Computed values

We ran r2SCAN on Sc3Ti5N8 (R-3m) and found that its theoretical energy band gap is 0.0 eV.
When GdSeI (Pmmn) is calculated with HSE06, the theoretical energy band gap is 3.3 eV.
When Nd4Ti3SnO14 (R-3m) is calculated with an optimally tuned hybrid (remark: 4f levels left out), the theoretical energy band gap is 5.0 eV.
We ran DD-r2SCANH with spin-orbit coupling on SrYF5 (C2/c) and found that its theoretical energy band gap is 12.6 eV.
We ran r2SCAN on SrYPd2 (P4/mmm) and found that its theoretical energy band gap is 0.0 eV.
When Cs12BiHg12Sb11Se36 (Cm) is calculated with HSEsol, the theoretical energy band gap is 1.5 eV.
In experiments on InN (F-43m), the band gap is 0.61 eV (zincblende, direct). We ran r2SCANh on zinc blende indium(III) nitride and found that its theoretical energy band gap is 0.4 eV.
When Be16Ge8Si8BiP31 (P1) is calculated with r2SCANh, the theoretical energy band gap is 1.4 eV.
We ran HSE06 on TlHgSe (P21/c) and found that its theoretical energy band gap is 1.2 eV.
As measured, B (Pnnm) has a band gap of 2.1 eV (γ (orthorhombic)). When gamma-orthorhombic boron is calculated with r2SCAN+rVV10, the theoretical energy band gap is 1.6 eV.
When BaCdSe2 (Pnma) is calculated with DD-r2SCANH with spin-orbit coupling, the theoretical energy band gap is 2.5 eV.
When CaH(BH4) (Pmn21) is calculated with HSE06, the theoretical energy band gap is 4.8 eV.
We ran r2SCAN+rVV10 on MnNi4 (I4/m) and found that its theoretical energy band gap is 0.0 eV.
When Ni3O2(BO3) (Pbam) is calculated with HSE06, the theoretical energy band gap is 1.5 eV.
When MgZn4Te5 (P3m1) is calculated with DD-r2SCANH with spin-orbit coupling, the theoretical energy band gap is 2.3 eV.
We ran PBEsol on TaMo5 (C2/m) and found that its theoretical energy band gap is 0.0 eV.
When Ag3TeS (P-3) is calculated with HSE06, the theoretical energy band gap is 0.0 eV.
When Bi2In4S9 (P21/m) is calculated with DD-RSH-CAM with spin-orbit coupling, the theoretical energy band gap is 2.4 eV.
When NiCo8Rh15S32 (C2/m) is calculated with HSE06, the theoretical energy band gap is 0.5 eV.
As measured, PbS (Fm-3m) has a band gap of 0.41 eV (direct). When galena (lead(II) sulfide) is calculated with HSE06, the theoretical energy band gap is 0.9 eV.
We ran HSE06 on CdZn4Te4Se (Imm2) and found that its theoretical energy band gap is 2.0 eV.
When RbCu2TaTe4 (Ama2) is calculated with r2SCAN+rVV10, the theoretical energy band gap is 1.4 eV.
When Sc2SiSe (R-3m) is calculated with HSE06, the theoretical energy band gap is 0.0 eV.
We ran rev-vdW-DF2 on BiOS (I4/mmm) and found that its theoretical energy band gap is 0.3 eV.